Relaxed structures from a DFT study of interstitial V at the perfect screw dislocation in Si (Fd-3m)

They can include metastable forms and reference structures, such as a clean host or a free molecule. Learned potentials proposed many of the starting structures, and made any amorphous part.

The defect in the dipole's cell (Si576V, net moment 3 μB), relaxed in r2SCAN:
577
Lattice="20.3435 -18.8596 1.9249 19.8426 18.8596 -1.9245 0 0 15.3992" pbc="T T T"
Si 28.89 9.817 -0.949
Si 13.283 8.971 -0.707
Si 26.653 9.083 -0.726
Si 13.278 6.614 -0.635
Si 15.505 9.769 -0.562
Si 24.413 13.01 -0.575
Si 17.764 5.874 -0.464
Si 24.433 5.929 -0.524
Si 19.974 9.039 -0.495
Si 22.195 9.845 -0.534
Si 15.508 12.125 -0.535
Si 22.19 12.203 -0.484
Si 17.725 12.931 -0.45
Si 19.982 6.682 -0.45
Si 17.792 3.52 -0.321
Si 17.708 15.286 -0.318
Si 19.917 16.103 -0.293
Si 13.572 -0.452 0.049
Si 15.738 0.365 -0.028
Si 39.074 0.387 0.005
Si 19.854 18.455 -0.043
Si 5.596 0.441 0.081
Si 28.765 0.551 0.302
Si 24.64 -3.508 0.393
Si 13.506 -2.812 0.36
Si 5.485 2.785 0.359
Si 34.53 3.475 0.401
Si 26.861 -2.702 0.536
Si 32.312 2.655 0.534
Si 11.321 -3.702 0.645
Si 7.717 3.508 0.607
Si 11.308 -6.021 0.721
Si 7.71 5.882 0.702
Si 29.148 -6.68 0.833
Si 30.012 6.679 0.861
Si 30.021 9.036 0.93
Si 9.056 -6.685 1.047
Si 9.925 6.65 1.047
Si 9.926 9.013 0.966
Si 31.379 -5.947 1.163
Si 31.384 -3.595 1.239
Si 27.751 3.688 1.246
Si 27.761 6.008 1.175
Si 12.165 9.747 1.185
Si 25.542 9.859 1.243
Si 12.203 2.68 1.349
Si 14.407 5.849 1.341
Si 25.544 12.22 1.303
Si 6.764 -2.665 1.38
Si 16.632 6.643 1.435
Si 23.321 6.709 1.411
Si 16.627 8.998 1.382
Si 23.317 9.067 1.376
Si 18.847 9.804 1.43
Si 14.389 12.896 1.382
Si 4.545 -3.486 1.5
Si 33.598 -2.815 1.517
Si 25.567 2.795 1.535
Si 14.424 3.49 1.49
Si 21.102 5.904 1.485
Si 18.84 12.16 1.471
Si 21.058 12.967 1.464
Si 10.286 -0.549 1.604
Si 18.915 2.735 1.64
Si 21.125 3.548 1.621
Si 21.031 15.321 1.605
Si 33.548 -0.468 1.831
Si 23.338 -0.38 1.925
Si 2.2 0.416 1.909
Si 12.405 0.355 1.883
Si 18.987 0.386 1.914
Si 25.505 0.436 1.86
Si 35.749 0.356 1.917
Si 16.781 -0.43 1.96
Si 6.674 -0.34 2.029
Si 19.162 -16.121 2.183
Si 21.372 -15.305 2.203
Si 21.28 -3.539 2.208
Si 16.833 -2.784 2.188
Si 21.349 -12.951 2.334
Si 19.09 -6.7 2.338
Si 21.308 -5.893 2.348
Si 14.621 -3.588 2.292
Si 23.49 -2.723 2.254
Si 35.666 2.701 2.271
Si 4.36 3.574 2.286
Si 16.885 -12.218 2.377
Si 23.567 -12.148 2.407
Si 16.877 -9.86 2.426
Si 23.566 -9.791 2.439
Si 19.099 -9.056 2.382
Si 14.633 -5.943 2.422
Si 14.662 -13.022 2.472
Si 25.79 -6.631 2.508
Si 10.156 -2.773 2.512
Si 12.414 -9.088 2.629
Si 25.785 -8.985 2.574
Si 12.418 -6.74 2.634
Si 28.04 -3.502 2.567
Si 31.16 3.486 2.572
Si 28.026 -5.867 2.692
Si 8.812 2.868 2.655
Si 31.155 5.851 2.706
Si 28.795 0.572 2.778
Si 8.71 0.562 2.932
Si 28.893 9.831 2.908
Si 7.936 -5.866 3.039
Si 11.058 5.849 3.041
Si 32.519 -6.769 3.096
Si 30.27 -2.817 3.14
Si 28.912 2.873 3.082
Si 26.66 9.082 3.144
Si 7.948 -3.497 3.156
Si 11.06 3.483 3.182
Si 13.283 6.633 3.229
Si 26.658 6.728 3.156
Si 13.278 8.994 3.163
Si 24.44 5.932 3.332
Si 15.507 9.771 3.293
Si 22.192 9.838 3.315
Si 15.504 12.124 3.32
Si 24.41 12.999 3.269
Si 34.726 -3.611 3.429
Si 17.756 5.868 3.386
Si 19.976 6.676 3.398
Si 19.971 9.032 3.354
Si 22.188 12.195 3.363
Si 17.72 12.936 3.405
Si 36.932 -2.792 3.548
Si 3.397 -2.719 3.485
Si 15.563 2.7 3.474
Si 17.78 3.512 3.526
Si 24.458 3.576 3.461
Si 17.697 15.293 3.539
Si 22.248 2.768 3.565
Si 19.907 16.106 3.565
Si 26.781 -0.33 3.732
Si 3.24 -0.379 3.825
Si 36.895 -0.439 3.795
Si 15.605 0.357 3.832
Si 22.306 0.418 3.844
Si 32.526 0.352 3.832
Si 39.094 0.383 3.843
Si 19.831 18.455 3.841
Si 13.38 -0.459 3.932
Si 20.113 -0.401 3.865
Si 5.406 0.436 3.902
Si 30.416 -0.599 3.954
Si 22.494 -16.094 4.104
Si 18.037 -15.344 4.143
Si 17.955 -3.568 4.127
Si 20.167 -2.753 4.106
Si 24.644 -3.484 4.236
Si 13.492 -2.803 4.21
Si 5.472 2.795 4.212
Si 18.011 -12.987 4.281
Si 24.687 -12.931 4.335
Si 20.23 -12.179 4.269
Si 20.223 -9.821 4.309
Si 22.445 -9.016 4.349
Si 15.758 -6.726 4.334
Si 22.441 -6.656 4.296
Si 17.976 -5.923 4.258
Si 26.865 -2.662 4.349
Si 34.525 3.484 4.255
Si 13.542 -12.24 4.442
Si 15.76 -9.082 4.367
Si 24.664 -5.847 4.389
Si 32.309 2.672 4.397
Si 26.91 -12.15 4.505
Si 13.541 -9.887 4.506
Si 26.91 -9.796 4.516
Si 11.26 -3.525 4.46
Si 7.657 3.686 4.495
Si 11.267 -5.9 4.558
Si 7.669 6.005 4.568
Si 29.145 -6.687 4.682
Si 30.023 6.651 4.699
Si 29.139 -9.044 4.759
Si 9.927 9.029 4.817
Si 30.023 9.014 4.771
Si 9.052 -6.666 4.907
Si 9.921 6.67 4.892
Si 31.4 -6.028 4.994
Si 31.409 -3.712 5.045
Si 27.8 5.902 5.029
Si 27.811 3.538 5.109
Si 12.155 9.783 5.062
Si 25.533 9.869 5.094
Si 6.774 -2.696 5.201
Si 12.213 2.649 5.227
Si 14.409 5.832 5.192
Si 16.628 8.996 5.234
Si 23.314 9.065 5.226
Si 25.533 12.223 5.158
Si 14.386 12.896 5.239
Si 4.553 -3.503 5.34
Si 14.433 3.469 5.346
Si 21.098 5.905 5.332
Si 16.632 6.638 5.288
Si 23.316 6.708 5.26
Si 18.85 9.803 5.279
Si 18.846 12.16 5.319
Si 21.066 12.97 5.313
Si 33.6 -2.846 5.353
Si 25.59 2.789 5.385
Si 8.691 0.532 5.454
Si 18.909 2.735 5.485
Si 21.121 3.55 5.465
Si 21.042 15.327 5.45
Si 33.672 -0.496 5.667
Si 6.572 -0.372 5.734
Si 18.973 0.384 5.734
Si 25.728 0.449 5.698
Si 16.782 -0.434 5.758
Si 23.493 -0.365 5.774
Si 2.195 0.414 5.813
Si 35.825 0.353 5.77
Si 12.301 0.323 5.878
Si 19.163 -16.127 6.032
Si 16.827 -2.785 6.026
Si 21.375 -15.315 6.052
Si 14.617 -3.594 6.136
Si 21.299 -3.526 6.062
Si 23.517 -2.709 6.111
Si 35.663 2.692 6.118
Si 4.357 3.575 6.142
Si 21.353 -12.958 6.183
Si 16.885 -12.213 6.229
Si 19.102 -9.049 6.234
Si 19.097 -6.692 6.192
Si 21.318 -5.883 6.199
Si 14.664 -13.017 6.33
Si 23.572 -12.154 6.258
Si 16.88 -9.855 6.278
Si 23.566 -9.797 6.288
Si 14.633 -5.949 6.262
Si 12.409 -9.089 6.449
Si 25.792 -9.013 6.418
Si 12.41 -6.732 6.434
Si 25.787 -6.651 6.352
Si 28.004 -3.496 6.386
Si 30.325 -0.56 6.402
Si 8.822 2.755 6.361
Si 31.137 3.481 6.432
Si 28.009 -5.862 6.533
Si 10.165 -2.883 6.506
Si 31.145 5.849 6.565
Si 28.891 9.812 6.749
Si 10.267 -0.577 6.783
Si 7.919 -5.862 6.898
Si 30.247 -2.844 6.856
Si 11.041 5.848 6.883
Si 32.498 -6.718 6.99
Si 7.918 -3.497 7.036
Si 28.936 2.763 7.018
Si 11.029 3.48 7.004
Si 26.657 6.716 6.968
Si 13.282 8.971 7.002
Si 26.658 9.067 6.973
Si 13.278 6.614 7.07
Si 15.505 9.769 7.143
Si 24.414 13.009 7.127
Si 17.765 5.874 7.238
Si 24.439 5.924 7.173
Si 19.975 9.037 7.206
Si 22.197 9.843 7.166
Si 15.506 12.126 7.171
Si 22.192 12.201 7.216
Si 34.716 -3.616 7.279
Si 3.417 -2.72 7.326
Si 15.582 2.704 7.332
Si 24.455 3.569 7.303
Si 19.983 6.681 7.25
Si 17.724 12.931 7.251
Si 36.918 -2.788 7.409
Si 22.243 2.765 7.405
Si 17.792 3.52 7.379
Si 17.704 15.286 7.381
Si 19.914 16.104 7.407
Si 32.322 0.292 7.466
Si 22.299 0.412 7.641
Si 13.571 -0.453 7.749
Si 3.374 -0.376 7.683
Si 20.089 -0.403 7.688
Si 36.851 -0.439 7.693
Si 26.77 -0.329 7.744
Si 15.736 0.362 7.671
Si 39.047 0.383 7.718
Si 19.848 18.455 7.657
Si 5.598 0.442 7.783
Si 20.159 -2.753 7.949
Si 28.937 0.555 7.857
Si 22.488 -16.092 7.966
Si 18.032 -15.344 7.992
Si 17.947 -3.564 7.972
Si 18.01 -12.989 8.129
Si 20.23 -12.18 8.115
Si 22.444 -6.657 8.147
Si 17.968 -5.921 8.106
Si 24.661 -3.489 8.091
Si 13.505 -2.813 8.06
Si 5.487 2.787 8.059
Si 34.493 3.446 8.103
Si 24.69 -12.928 8.195
Si 20.225 -9.823 8.157
Si 15.754 -9.082 8.218
Si 22.447 -9.015 8.197
Si 15.749 -6.725 8.185
Si 24.668 -5.85 8.236
Si 26.885 -2.669 8.227
Si 32.259 2.613 8.241
Si 13.528 -12.227 8.292
Si 11.32 -3.703 8.345
Si 7.718 3.511 8.307
Si 26.905 -12.126 8.403
Si 13.527 -9.864 8.353
Si 26.909 -9.774 8.393
Si 11.307 -6.022 8.421
Si 7.711 5.887 8.401
Si 29.139 -6.659 8.528
Si 29.143 -9.026 8.611
Si 30.012 6.664 8.552
Si 30.02 9.024 8.626
Si 9.056 -6.688 8.746
Si 9.925 6.657 8.745
Si 9.925 9.023 8.662
Si 31.346 -5.87 8.861
Si 31.339 -3.473 8.923
Si 27.768 3.641 8.929
Si 27.768 5.972 8.875
Si 12.157 9.776 8.878
Si 25.547 9.849 8.941
Si 12.204 2.678 9.048
Si 14.41 5.844 9.04
Si 25.547 12.213 9.002
Si 6.766 -2.664 9.08
Si 16.633 6.643 9.136
Si 23.325 6.705 9.108
Si 16.628 8.999 9.084
Si 23.32 9.063 9.074
Si 18.849 9.804 9.129
Si 14.38 12.913 9.08
Si 4.547 -3.488 9.2
Si 33.591 -2.823 9.199
Si 25.571 2.79 9.235
Si 14.425 3.486 9.189
Si 21.105 5.902 9.182
Si 18.842 12.159 9.17
Si 21.059 12.966 9.163
Si 10.287 -0.55 9.304
Si 18.917 2.734 9.338
Si 21.129 3.545 9.316
Si 21.032 15.32 9.302
Si 33.445 -0.491 9.487
Si 23.362 -0.381 9.617
V 30.83 -0.073 9.576
Si 2.196 0.417 9.608
Si 12.406 0.354 9.583
Si 18.99 0.383 9.604
Si 25.537 0.434 9.56
Si 35.661 0.373 9.619
Si 16.783 -0.433 9.654
Si 6.679 -0.339 9.728
Si 19.152 -16.124 9.886
Si 21.365 -15.307 9.905
Si 21.283 -3.54 9.906
Si 16.833 -2.786 9.885
Si 21.347 -12.95 10.034
Si 19.088 -6.704 10.037
Si 21.307 -5.895 10.046
Si 14.621 -3.591 9.99
Si 23.495 -2.725 9.952
Si 35.637 2.713 9.981
Si 4.361 3.577 9.984
Si 16.87 -12.233 10.077
Si 23.567 -12.145 10.107
Si 16.87 -9.87 10.125
Si 23.569 -9.785 10.138
Si 19.093 -9.062 10.081
Si 14.632 -5.946 10.121
Si 14.641 -13.042 10.17
Si 25.795 -6.615 10.209
Si 10.156 -2.774 10.212
Si 12.412 -9.094 10.326
Si 25.789 -8.973 10.273
Si 12.417 -6.745 10.332
Si 28.039 -3.461 10.264
Si 31.118 3.465 10.295
Si 28.032 -5.838 10.394
Si 8.814 2.869 10.353
Si 31.136 5.838 10.408
Si 8.712 0.563 10.631
Si 28.893 9.826 10.604
Si 7.936 -5.868 10.738
Si 11.059 5.852 10.738
Si 32.501 -6.727 10.783
Si 28.732 0.525 10.811
Si 28.869 2.845 10.82
Si 13.278 8.999 10.848
Si 26.663 9.069 10.843
Si 7.948 -3.499 10.856
Si 30.226 -2.65 10.88
Si 11.062 3.485 10.88
Si 13.284 6.636 10.921
Si 26.662 6.711 10.854
Si 24.439 5.93 11.031
Si 15.505 9.78 10.99
Si 22.193 9.837 11.013
Si 15.5 12.137 11.017
Si 24.411 12.999 10.965
Si 34.718 -3.592 11.13
Si 17.758 5.866 11.084
Si 19.977 6.675 11.096
Si 19.972 9.031 11.053
Si 22.189 12.194 11.062
Si 17.72 12.939 11.1
Si 36.927 -2.785 11.243
Si 3.398 -2.719 11.182
Si 15.565 2.697 11.172
Si 17.781 3.51 11.224
Si 24.456 3.575 11.157
Si 17.699 15.296 11.232
Si 22.246 2.766 11.262
Si 19.91 16.107 11.26
Si 3.244 -0.378 11.52
Si 26.702 -0.379 11.495
Si 36.859 -0.433 11.481
Si 15.607 0.355 11.528
Si 22.298 0.415 11.527
Si 39.072 0.385 11.531
Si 19.833 18.457 11.523
Si 13.382 -0.46 11.63
Si 20.106 -0.404 11.555
Si 5.409 0.437 11.598
Si 32.458 0.405 11.623
Si 22.494 -16.093 11.802
Si 18.021 -15.348 11.844
Si 17.953 -3.571 11.825
Si 20.164 -2.756 11.802
Si 24.629 -3.5 11.942
Si 13.491 -2.805 11.908
Si 5.474 2.796 11.909
Si 18.001 -12.991 11.98
Si 24.689 -12.928 12.034
Si 20.223 -12.184 11.968
Si 20.218 -9.826 12.008
Si 22.44 -9.022 12.049
Si 15.754 -6.731 12.033
Si 22.434 -6.664 11.997
Si 17.973 -5.927 11.956
Si 34.512 3.498 11.971
Si 13.527 -12.253 12.142
Si 15.753 -9.089 12.066
Si 24.655 -5.858 12.092
Si 26.849 -2.698 12.074
Si 30.319 -0.5 12.128
Si 32.282 2.718 12.141
Si 26.912 -12.144 12.203
Si 13.534 -9.896 12.204
Si 26.913 -9.788 12.214
Si 11.26 -3.527 12.159
Si 7.658 3.687 12.192
Si 11.267 -5.902 12.257
Si 7.67 6.007 12.265
Si 29.148 -6.67 12.379
Si 30.01 6.651 12.402
Si 29.143 -9.032 12.456
Si 9.93 9.03 12.511
Si 30.018 9.015 12.471
Si 9.051 -6.67 12.604
Si 9.923 6.671 12.589
Si 31.393 -5.973 12.682
Si 31.417 -3.636 12.744
Si 27.788 5.903 12.748
Si 12.16 9.783 12.742
Si 27.787 3.538 12.843
Si 25.532 9.87 12.788
Si 6.775 -2.696 12.899
Si 12.214 2.649 12.925
Si 14.409 5.833 12.886
Si 16.628 8.997 12.929
Si 23.313 9.066 12.925
Si 25.532 12.225 12.854
Si 14.386 12.915 12.937
Si 4.553 -3.504 13.038
Si 14.433 3.47 13.043
Si 21.097 5.905 13.031
Si 16.632 6.639 12.985
Si 23.315 6.709 12.959
Si 18.85 9.804 12.976
Si 18.845 12.162 13.015
Si 21.065 12.971 13.01
Si 33.611 -2.803 13.062
Si 25.567 2.784 13.092
Si 21.042 15.328 13.147
Si 8.692 0.533 13.152
Si 18.908 2.735 13.183
Si 21.119 3.55 13.163
Si 33.666 -0.454 13.403
Si 6.573 -0.372 13.432
Si 18.972 0.383 13.429
Si 25.638 0.437 13.408
Si 16.781 -0.435 13.457
Si 23.429 -0.375 13.479
Si 2.197 0.415 13.502
Si 35.83 0.367 13.47
Si 12.303 0.324 13.576
Si 19.161 -16.126 13.728
Si 21.374 -15.315 13.748
Si 16.826 -2.786 13.725
Si 14.616 -3.595 13.834
Si 21.286 -3.533 13.762
Si 23.5 -2.719 13.813
Si 35.676 2.706 13.817
Si 4.358 3.573 13.839
Si 21.352 -12.959 13.881
Si 16.881 -12.211 13.93
Si 19.098 -9.052 13.934
Si 19.091 -6.696 13.891
Si 21.311 -5.889 13.899
Si 14.657 -13.007 14.034
Si 23.572 -12.156 13.956
Si 16.877 -9.855 13.978
Si 23.565 -9.8 13.987
Si 14.632 -5.951 13.961
Si 12.406 -9.092 14.148
Si 25.792 -9.017 14.118
Si 12.409 -6.734 14.134
Si 25.785 -6.656 14.054
Si 28.009 -3.512 14.109
Si 8.822 2.756 14.06
Si 28.013 -5.876 14.242
Si 10.165 -2.883 14.205
Si 31.114 3.5 14.17
Si 31.132 5.865 14.274
Si 10.268 -0.577 14.481
Si 7.919 -5.863 14.596
Si 30.265 -2.922 14.632
Si 30.428 -0.607 14.557
Si 11.041 5.848 14.58
Si 32.506 -6.72 14.664
Si 7.917 -3.498 14.734
Si 11.03 3.48 14.702
Si 26.644 6.738 14.67
Si 28.904 2.765 14.77
Si 34.722 -3.591 14.988
Si 3.416 -2.72 15.023
Si 15.581 2.707 15.031
Si 24.444 3.574 15.008
Si 36.931 -2.784 15.104
Si 22.233 2.767 15.108
Si 32.457 0.327 15.325
Si 3.371 -0.376 15.378
Si 20.07 -0.404 15.393
Si 26.657 -0.378 15.42
Si 36.89 -0.436 15.376
Si 22.27 0.414 15.352
Si 22.489 -16.092 15.661
Si 18.043 -15.337 15.688
Si 17.942 -3.565 15.673
Si 20.153 -2.754 15.65
Si 18.014 -12.984 15.827
Si 20.232 -12.179 15.814
Si 22.436 -6.665 15.846
Si 17.965 -5.921 15.806
Si 24.689 -12.931 15.893
Si 20.223 -9.824 15.856
Si 15.752 -9.081 15.918
Si 22.444 -9.021 15.897
Si 15.746 -6.724 15.885
Si 24.659 -5.865 15.938
Si 13.524 -12.225 15.999
Si 26.904 -12.131 16.102
Si 13.524 -9.862 16.054
Si 26.908 -9.782 16.093
Si 29.144 -9.041 16.311
